Simulation summary

Q: What does HSE06, on the structure from r²SCAN, of the electrons alone, at long wavelengths give for cubic Sc₂O₃ (Ia-3)?
A: The HSE06 birefringence is 0.000 and the n (HSE06) is 1.982.
In the lab, it shows a refractive index of 1.994 (at 589 nm).

Task: estimate the HSE06, on the structure from r²SCAN, of the electrons alone, at long wavelengths result for Cs₂PaF₇ (C2/c).
Answer: HSE06 birefringence 0.007 and n (HSE06) 1.549

Task: estimate the HSE06, on the structure from r²SCAN, of the electrons alone, at long wavelengths result for K₂WO₄ (C2/m).
Answer: HSE06 birefringence 0.007 and n (HSE06) 1.574

Q: What does HSE06, on the structure from r²SCAN+rVV10, of the electrons alone, at long wavelengths give for Al5As3Se3 (Pmm2)?
A: The HSE06 birefringence is 0.021 and the n (HSE06) is 2.568.

Q: What does HSE06, on the structure from r²SCAN+rVV10, of the electrons alone, at long wavelengths give for Rb2Pd3S4 (Fmmm)?
A: The HSE06 birefringence is 0.454 and the n (HSE06) is 2.375.

Task: estimate the HSE06, on the structure from r²SCAN, of the electrons alone, at long wavelengths result for Ca₂AlF₇ (Pnma).
Answer: HSE06 birefringence 0.017 and n (HSE06) 1.416

Task: estimate the HSE06, on the structure from r²SCAN, of the electrons alone, at long wavelengths result for BaY₃F₁₁ (P-1).
Answer: HSE06 birefringence 0.022 and n (HSE06) 1.550

Q: What does HSE06, on the structure from r²SCAN+rVV10, of the electrons alone, at long wavelengths give for SnTe (Pnma)?
A: The HSE06 birefringence is 0.667 and the n (HSE06) is 4.393.
Measurements on SnTe (Fm-3m) find a refractive index of 6.5.

Task: estimate the HSE06, on the structure from r²SCAN, of the electrons alone, at long wavelengths result for SrTi₂O₅ (Cmcm).
Answer: HSE06 birefringence 0.053 and n (HSE06) 2.171

Task: estimate the HSE06, on the structure from r²SCAN+rVV10, of the electrons alone, at long wavelengths result for Bi₂Ge₂S₅ (P-3m1).
Answer: HSE06 birefringence 0.924 and n (HSE06) 3.890

Q: What does HSE06, on the structure from r²SCAN, of the electrons alone, at long wavelengths give for Sr₂MgWO₆ (I4/m)?
A: The HSE06 birefringence is 0.009 and the n (HSE06) is 1.967.

Task: estimate the HSE06, on the structure from r²SCAN+rVV10, of the electrons alone, at long wavelengths result for BaPdS2 (Cmcm).
Answer: HSE06 birefringence 0.598 and n (HSE06) 2.498

Q: What does HSE06, on the structure from r²SCAN, of the electrons alone, at long wavelengths give for BaTi₂O₅ (Cmcm)?
A: The HSE06 birefringence is 0.111 and the n (HSE06) is 2.219.

Task: estimate the HSE06, on the structure from r²SCAN+rVV10, of the electrons alone, at long wavelengths result for AgBSe₂ (I-42d).
Answer: HSE06 birefringence 0.132 and n (HSE06) 2.740

Task: estimate the HSE06, on the structure from r²SCAN, of the electrons alone, at long wavelengths result for Ba₂CaO₃ (P-3m1).
Answer: HSE06 birefringence 0.003 and n (HSE06) 1.910

Q: What does HSE06, on the structure from r²SCAN+rVV10, of the electrons alone, at long wavelengths give for BiSbTe3 (R3m)?
A: The HSE06 birefringence is 1.217 and the n (HSE06) is 5.227.

Q: What does HSE06, on the structure from r²SCAN+rVV10, of the electrons alone, at long wavelengths give for MgSn2O3 (Cmcm)?
A: The HSE06 birefringence is 0.226 and the n (HSE06) is 2.414.

Q: What does HSE06, on the structure from r²SCAN+rVV10, of the electrons alone, at long wavelengths give for PbO (Cmcm)?
A: The HSE06 birefringence is 0.261 and the n (HSE06) is 2.513.
Experimentally, PbO (litharge, P4/nmm) has a refractive index of 2.61. Experimentally, PbO (phase not stated) has a size of the birefringence of 0.13.

Task: estimate the HSE06, on the structure from r²SCAN, of the electrons alone, at long wavelengths result for Ag2CdSiS4 (Pmn21).
Answer: HSE06 birefringence 0.074 and n (HSE06) 2.317

Q: What does HSE06, on the structure from r²SCAN, of the electrons alone, at long wavelengths give for LaMgGaO₄ (Pnma)?
A: The HSE06 birefringence is 0.024 and the n (HSE06) is 1.828.

Task: estimate the HSE06, on the structure from r²SCAN+rVV10, of the electrons alone, at long wavelengths result for Ba₂Bi₂O₅ (P2₁/c).
Answer: HSE06 birefringence 0.171 and n (HSE06) 2.155

Task: estimate the HSE06, on the structure from r²SCAN, of the electrons alone, at long wavelengths result for GdBiO₃ (R-3).
Answer: HSE06 birefringence 0.072 and n (HSE06) 2.171

Task: estimate the HSE06, on the structure from r²SCAN, of the electrons alone, at long wavelengths result for wolframite-type ScTaO₄.
Answer: HSE06 birefringence 0.089 and n (HSE06) 2.078

Task: estimate the HSE06, on the structure from r²SCAN+rVV10, of the electrons alone, at long wavelengths result for alpha-NaSbS₂.
Answer: HSE06 birefringence 0.532 and n (HSE06) 2.638